Calculated properties

## clean Ge(100)-p(2×2) with buckled dimers, surface Ge atom (bonded to 4 Ge, and to Al of the adsorbate; 1.8 Å below the adsorbate-free surface's top heavy atom) beside the adsorbed product of the step AlMe2(OiPr) → AlMe(OiPr)* + Me*, 0.78 nm⁻² coverage
PBEsol ΔSCF on r²SCAN+rVV10 geometries results
remark: its lab check passed, but had no case like this; a 3p hole stands in for the 3d one; the product may have lower forms
Ge 3d5/2 BE (vs. E_vac of the adsorbate-free surface, one-point calibration to experiment): 33.75 eV
Ge 3d5/2 relative binding energy (substrate line set to zero): -0.07 eV

## Cl/Si0.5Ge0.5(100)-(2×1) with two Cl per dimer, one on each atom, surface Ge atom (bonded to Cl and Si, and to F and N of the adsorbate; 1.2 Å below the adsorbate-free surface's top heavy atom) beside reacted NF3 (split into FN (on Ge and Si), F (on Si) and F (on Ge)), 0.82 nm⁻² coverage
HSE06 ΔSCF on r²SCAN+rVV10 geometries results
remark: one random arrangement of the alloy; a 3p hole stands in for the 3d one; other products may be lower
Ge 3d5/2 BE (vs. E_vac of the adsorbate-free surface, one-point calibration to experiment): 36.91 eV
Ge 3d5/2 relative binding energy (substrate line set to zero): 1.80 eV